First-principles data

Crystal  Symmetry  Case  Method  Remark  Result
Cd4S2SeTe  #38  +0.8% equibiaxial strain in (100)  HSE06@PBE  -  theoretical direct band gap 0.972 eV
RuZr15  #221  -  PBEsol+DMFT  -  long-time d-shell moment in the paramagnet (maximum over sites) 0.037 μB; max. d-shell μ_inst 1.491 μB; ratio of the quasiparticle effective mass to the band mass 1.003
BeNa2P2Pb  #156  -2% equibiaxial strain in (0001)  r²SCAN  -  theoretical direct band gap 0.921 eV
Pb3S6SnZn2  #156  with the lattice vectors of Cd2Pb3SnS6  GGA-PBEsol  -  electron effective mass m* 0.27 m0
cubic PbZrO3  Pm-3m  -  r2SCANh+SOC  -  theoretical direct band gap 3.113 eV; median ħω of optical transitions 6.617 eV
O6PbSnTi2  #38  -  r²SCAN  -  mh* (harmonic average over directions) 0.598 m0
Si2W3  #127  +2% equibiaxial strain in (001)  GGA-PBEsol  -  DOS within ~0.2 eV of EF 0.533 states/eV per atom; E_strained − E_unstrained 10.06 meV per atom; mean in-plane stress σ∥ (positive = tensile) 5.406 GPa
CoNb  #221  -  HSE  -  DOS within ~0.2 eV of EF 0.268 states/eV per atom; electron spin polarization in an energy window around EF 19.11 %; maximum local spin moment 1.861 μB
MnNiGe  P63/mmc  spins up-up-down-down  HSE  doubtful  energy difference ΔE with respect to the FM-initialised solution 4.536 meV per Mn atom
Ni7Si  #187  -  DFT-LDA  -  min. optical phonon freq. at Γ (imag. as negative) 94.54 1/cm
AgCo7  #187  -  r²SCAN  -  magnetization M 1.57 μB/atom
PbSeSnTe  #129  -1.5% equibiaxial strain in (001)  TASK  -  onset of the high-absorption region (α ≥ 10/μm) 1.090 eV; reflectance R at λ = 589 nm 53.62 %; optical constant n at 193 nm 0.841; optical extinction coefficient at a wavelength of 193 nm 1.563